* a-Al2O3 (7.2 OH/nm²), reaction [CHO2]* + Mo(CO)6 → [CHO2]Mo(CO)5* + CO at a full inhibitor layer of HCOOH (bound by HCOOH + OH* → CHO2* + H2O; 4.5 per nm²), less one molecule per cell,, 1.11 nm² cell: optB88-vdW//r2SCAN+rVV10 (remark: not checked against measurements; one patch of a glass that a learned potential made; the slab has a lower form) reaction energy to the adsorbed products, relative to the separated reactants 0.03 eV, overall reaction energy, separated reactants to separated products 0.05 eV
* Co(CO) + Cl⁺ + 2e⁻ channel in the electron ionization of gas-phase CoCl(CO): CCSD(T)//ωB97X-D3(BJ) (remark: not checked against measurements) thermodynamic threshold (T = 0 K) 17.55 eV
* gas-phase dissociation SiH2(NEt2)2 → SiH2(NEt2) + NEt2: ωB97M-V//ωB97X-D3(BJ) (remark: not checked against measurements) bond dissociation energy D_0 3.99 eV
* In2O3 (amorphous), O atom (bonded to 4 In; 3.40 Å from the defect) at interstitial H (charge +1; as a hydroxyl; nearest metals In at 2.7 Å, In at 2.7 Å, In at 2.7 Å, In at 2.8 Å and In at 2.9 Å): DFT-r2SCAN (remark: such values missed their lab check; a learned potential made the glass) nuclear quadrupole coupling constant C_Q of ¹⁷O 2.01 MHz, electric field gradient asymmetry parameter 0.45
* hcp Ru(10-11) with one adsorbed H atom per cell, cut with its top layer 0.34 Å above the next, 105 Å² surface cell: PBEsol + Boltzmann transport (remark: the same calculation in r2SCAN missed its lab check) diffuse scattering fraction 1 - p (0 for specular scattering) 0.556, dρ/d(1/t) per surface in the thick-film limit, averaged over transport directions 5.03 μΩ cm nm, Δρ·d per surface, thick-film limit, I ∥ [1-210] 4.49 μΩ cm nm, Δρ·d per surface, thick-film limit, I ∥ [10-1-2] 5.58 μΩ cm nm, non-specular (diffuse) scattering cross section per defect 3.9 Å², added resistivity × thickness versus the clean surface, scaled to one defect per nm² 0.35 μΩ cm nm
* methylated amorphous SiO2 as a model for SiOCH, with 2.8 Si–CH3 nm⁻² and 1.4 OH nm⁻², reaction O-H* + HBpin → O-B(pin)* + H2 (HBpin = pinacolborane), 1.45 nm² cell: r2SCAN+rVV10 (remark: not checked against measurements; one patch of a glass that a learned potential made; the slab may have a lower form) reaction energy to the adsorbed products, relative to the separated reactants -1.33 eV, overall reaction energy, separated reactants to separated products -1.25 eV, energy required to desorb the gaseous product 0.08 eV
* SiHF3 on Si-terminated NiSi2(111): detailed balance with unit sticking on r2SCAN+rVV10//rev-vdW-DF2 (remark: the same calculation in rev-vdW-DF2 missed its lab check on binding energies) common logarithm of the desorption rate coefficient k_des in s⁻¹ at 200 °C 13.2, common logarithm of the desorption rate coefficient k_des in s⁻¹ at 300 °C 13.4, common logarithm of the desorption rate coefficient k_des in s⁻¹ at 400 °C 13.5
* 4H-SiC, Pt-on-Si substitution (PtSi), 4H polytype, hexagonal (h) Si site, charge +2, no free-carrier scattering, 1e20 defects/cm³: PBEsol (partly with r2SCAN force constants) + T-matrix and Boltzmann transport (remark: the same calculation in r2SCAN missed its lab check on dopants that give free carriers; from a small supercell, whose images affect the defect strongly) mean inverse phonon lifetime at 2 THz from the defect mass difference alone 5.1 ns⁻¹, mean inverse phonon lifetime at 3 THz from the defect mass difference alone 76 ns⁻¹, mean inverse phonon lifetime at 4 THz from the defect mass difference alone 790 ns⁻¹, mean inverse phonon lifetime at 6 THz from the defect mass difference alone 110 ns⁻¹, mean inverse phonon lifetime at 8 THz from the defect mass difference alone 60 ns⁻¹, mean inverse phonon lifetime at 12 THz from the defect mass difference alone 67 ns⁻¹
* pristine am-InGaZnO4 surface, N atom (in C6H18N3Si; bonded to 2 C and Si; one of 2 alike) of reacted SiH(NMe2)3 (split into C6H18N3Si (on O and Zn) and H (on Ga)), coverage 0.86 per nm²: r2SCAN+rVV10 (remark: one small patch, and a learned potential made the glass; other products may be lower) internuclear distance of the nitrogen-carbon bond 1.45 Å, internuclear distance of the nitrogen-silicon bond 1.71 Å, height h above the top non-H atom of the adsorbate-free slab 2.7 Å
* Si(111):H (one H per top Si atom) after 5.2 nm⁻² of the H is displaced by F, 1.15 nm² cell: RPBE//r2SCAN+rVV10 (remark: r2SCAN+rVV10 missed its lab check on level shifts) vacuum level shift relative to the unmodified surface, referenced to the electrostatic potential deep in the slab 1.18 eV
* wurtzite-type AlN with scandium substituted on 33.3% of the cation sites, stress-free, one quasi-random Al32Sc16N48 cell: DFT-HSE06 √(C_33^D/ρ) 8.83 km/s
* CH2CCCH2CHC(ads) → CH2CCCHCHC(ads) + H(ads) on the Ir(211) surface: r2SCAN+rVV10//rev-vdW-DF2 (remark: not checked against measurements) reaction energy with each species adsorbed separately -0.42 eV
* gaseous TiCl4(OMe2)⁺, doublet, cation of: tetrachloro(dimethyl ether)titanium: ωB97X-D3(BJ) ZPE 2.413 eV
* Ge(111), with one H on each top Ge atom, etch step (*Ge)3GeH + H2(g) → (*Ge)2GeH2 + *GeH (H2 breaking the Ge-Ge back bond), 1.25 nm² cell: transition-state theory on HSE06-D3(BJ)//r2SCAN+rVV10 (remark: r2SCAN+rVV10 missed its lab check on barriers) log₁₀ of the barrier-crossing rate (s⁻¹ per free site) from the gas phase at 25 °C and 1 Torr -41.7, log₁₀ of the barrier-crossing rate (s⁻¹ per free site) from the gas phase at 250 °C and 1 Torr -21.8, log₁₀ of the barrier-crossing rate (s⁻¹ per free site) from the gas phase at 600 °C and 1 Torr -11.2
* gaseous Al(NH2)3, name: triamidoaluminium: binary-encounter-Bethe (BEB) theory on Hartree-Fock orbitals with an ωB97M-V threshold (remark: not checked against measurements) total electron ionization cross section at 10 eV 0.195 Å², total electron ionization cross section at 12 eV 0.839 Å², total electron ionization cross section at 15 eV 1.96 Å², total electron ionization cross section at 20 eV 4.20 Å², total electron ionization cross section at 30 eV 7.45 Å², total electron ionization cross section at 50 eV 10.2 Å²
* Co at the Σ3 (111)[1-10] symmetric tilt grain boundary in bcc W, interstitial, 1.44 solute atoms per nm²: DFT-r2SCAN d_min(Co-W) 2.26 Å, Bader charge q_B of the Co impurity -0.69 e, change in grain boundary normal expansion with respect to the clean boundary 0.14 Å
* beta-Si3N4, N antisite on the Si site (NSi), charge +2, spin 1/2, about Cs symmetry, nucleus: Si with 4 N at 1.72 to 1.73 Å, 1.72 Å from the atom with the most spin, the higher in isotropic coupling's size of 2 such: DFT-HSE06 Voronoi spin population of the atom 0.007 electrons, N_s↑ − N_s↓ in the atom's PAW sphere -0.004 electrons, N_p↑ − N_p↓ in the atom's PAW sphere -0.007 electrons, N_d↑ − N_d↓ in the atom's PAW sphere 0.009 electrons
* Pt3Ge (I4/mcm), r2SCAN structure: LAK (remark: the lattice has imaginary phonons at 295 K in one or more functionals) G/A (ballistic) across (001) 0.122 ×10¹⁵ S/m², G/A (ballistic) across (100) 0.130 ×10¹⁵ S/m², G/A (ballistic) across (110) 0.122 ×10¹⁵ S/m², G/A (ballistic) across (101) 0.129 ×10¹⁵ S/m², G/A (ballistic) across (111) 0.127 ×10¹⁵ S/m²
* amorphous indium gallium zinc oxide with an atomic ratio of In:Ga:Zn = 3:1:2, O atom (bonded to 3 In and 1 Zn; 3.32 Å from the defect) at interstitial H (charge -1; as a hydroxyl; nearest metals In at 2.7 Å, In at 2.8 Å, In at 2.8 Å, Ga at 2.9 Å and Zn at 3.3 Å): DFT-r2SCAN (remark: not checked against measurements; a learned potential made the glass; it may ionize in a larger cell; metals trap two of the electrons, and in HSE06 such forms are almost never as stable as charge +1; without the cell's charged background, about 0.2 eV higher per unit of positive charge; with the core hole its sign may differ) O 1s XPS binding energy shift (initial-state approximation) referenced to the mean of all O sites in the defect-free film 0.46 eV, O 1s binding energy shift in the initial-state approximation, relative to the same atom without the defect 0.30 eV
* a single Ru adatom on Cu(111) with a quarter monolayer of N: DFT-PBEsol (remark: not checked against measurements; the adatom is metastable, as it's lower once it enters or rearranges the surface; it may sink or react before it hops; the added element's arrangement is assumed) lowest hopping diffusion barrier 2.285 eV
* rock-salt LuBi (Fm-3m), r2SCAN structure: r2SCAN + Boltzmann transport with a constant mean free path (remark: this method missed its lab check; without dispersion, so weakly bound layers or chains may lie too far apart; the mean Hall coefficient's sign depends on the scattering that is assumed; the bands' parts of the mean Hall coefficient nearly cancel, so unequal scattering could change even its sign) weak-field ordinary Hall coefficient at 295 K -10.4 ×10⁻¹⁰ m³/C
* Ta at the Cu(111)/β-Si3N4(0001) coincidence interface, most stable interstitial site, one solute atom per 0.50 nm², matched at 9:1 surface cells, rotated by 0°, Si3N4 strained by -0.3% and -0.3%: DFT-r2SCAN (remark: not checked against measurements; an idealized interface, with no sites tried inside the Si3N4) solute segregation energy, referenced to a substitutional site in bulk Cu (negative values favour segregation) 0.42 eV
* wurtzite-type AlN with magnesium substituted on 12.5% and hafnium on 12.5% of the cation sites, stress-free, one quasi-random Al36Mg6Hf6N48 cell: DFT-PBEsol (remark: the same calculation in HSE06 missed its lab check) computed energy gap (counting any defect levels) 2.11 eV
* gaseous HfCpMe2⁻, singlet, anion of: (cyclopentadienyl)dimethylhafnium: ωB97X-D3(BJ) Hirshfeld atomic charge of Hf 0.26 e, Hirshfeld (stockholder) charge of coordinated cyclopentadienyl -0.50 e, Hirshfeld charge per methyl ligand -0.38 e
* adsorbate-free GaAs(001)-β2(2×4), reaction Zn(CH3)2(g) → ZnCH3* + CH3* (dissociative adsorption) at the two atoms of one dimer (bare As and bare As), the dimer is a top one, 2.55 nm² cell: transition-state theory on r2SCAN+rVV10 (remark: this method missed its lab check on barriers; a lower path may exist) log10 r (r in s⁻¹ per free site), from the gas phase at 1 Torr and 400 °C -7.1, log10 r (r in s⁻¹ per free site), from the gas phase at 1 Torr and 550 °C -5.3, log10 r (r in s⁻¹ per free site), from the gas phase at 1 Torr and 700 °C -4.1, log k (base 10, s⁻¹) referenced to the adsorbed state, T = 400 °C -0.1, log k (base 10, s⁻¹) referenced to the adsorbed state, T = 550 °C 2.2, log k (base 10, s⁻¹) referenced to the adsorbed state, T = 700 °C 3.8
* polar o-phase (Pca21) HfO2 (101) film with 8 layers of metal ions and vacuum on both sides, polar axis c, at -1.5% biaxial strain, with 1 × (OH⁻ added on the positive face and H⁺ added on the negative face) per 35 Å² cell: r2SCAN+rVV10 (remark: not checked against measurements) vertical distance from cation layer 1 to cation layer 2, counted from the surface with positive bound charge 1.675 Å, vertical distance from cation layer 2 to cation layer 3, counted from the surface with positive bound charge 1.838 Å, vertical distance from cation layer 3 to cation layer 4, counted from the surface with positive bound charge 1.839 Å, vertical distance from cation layer 4 to cation layer 5, counted from the surface with positive bound charge 1.842 Å, vertical distance from cation layer 5 to cation layer 6, counted from the surface with positive bound charge 1.809 Å, vertical distance from cation layer 6 to cation layer 7, counted from the surface with positive bound charge 1.927 Å
* magnesium-doped tetragonal Hf0.5Zr0.5O2 (space group P42/nmc) with Mg on 3.12% of its cation sites and compensating vacancies on 1.56% of its O sites, clamped to the polar phase's (001) plane at -2% biaxial strain, in its own lowest orientation, one quasi-random Zr16Hf15MgO63 cell: DFT (LDA) (remark: not checked against measurements) direction-averaged optical permittivity 5.34
* Y3Ag3Ga8 (Immm), r2SCAN structure, axes a < b < c: LAK + Boltzmann transport with a constant mean free path (remark: not checked against measurements) three-axis average of the transverse orbital MR at a field-mean free path product of 100 T nm 4.1 %, three-axis average of the transverse orbital MR at a field-mean free path product of 1000 T nm 83 %, orbital contribution to the longitudinal magnetoresistance at Bλ = 100 T nm, averaged over x, y and z 1.9 %, orbital contribution to the longitudinal magnetoresistance at Bλ = 1000 T nm, averaged over x, y and z 29 %
* Al_4 cluster adsorbed on a freestanding MoS2 monolayer with a top-side S vacancy concentration of 1/16, lowest form found, unreacted with the surface: rev-vdW-DF2 (remark: the same calculation in r2SCAN+rVV10 missed its lab check) energy per atom relative to the bulk metal 0.57 eV, cluster binding energy per atom with respect to atoms in vacuum (> 0 if bound) 2.77 eV
* Si0.5Ge0.5(100)-(2×1), with one H on each dimer atom, etch step (*Ge)Ge(OH)3 + H2O(g) + H2O(g) → *GeH + Ge(OH)4(g) + H2O(g) (H2O breaking the last Ge-Ge back bond, with a second H2O as the proton's relay; once the site has reacted with 2 H2O), 1.22 nm² cell: transition-state theory on HSE06-D3(BJ)//r2SCAN+rVV10 (remark: r2SCAN+rVV10 missed its lab check on barriers; a higher saddle may lie on the way; a lower path may exist; one random arrangement of the alloy) common logarithm of the elementary-step rate constant in s⁻¹ at 25 °C, referenced to the adsorbed state -17.7, common logarithm of the elementary-step rate constant in s⁻¹ at 250 °C, referenced to the adsorbed state -5.2, common logarithm of the elementary-step rate constant in s⁻¹ at 600 °C, referenced to the adsorbed state 1.5
* lone Al adatom on a suspended 1H-MoS2 sheet, one layer thick, where the three S columns around one ring are vacant: HSE06+rVV10 on r2SCAN+rVV10 geometries (remark: the same calculation in r2SCAN+rVV10 missed its lab check) binding energy at the most stable site, relative to the free atom (positive = bound) 4.31 eV, E_TS (through-sheet penetration, free atom = 0) -3.31 eV, lowest-energy-site energy with respect to an adatom on the pristine monolayer -2.63 eV, transition-state energy for passing through the sheet, relative to an adatom on the pristine sheet -1.62 eV
* the reaction MoF5(g) + 5/3 (CH3)2NNH2(g) → Mo(s) + 5/3 CH3NCH2(g) + 5/6 N2(g) + 5 HF(g): CCSD(T) with measured sublimation enthalpies change in enthalpy on reaction, ΔH, at 298 K -1.13 eV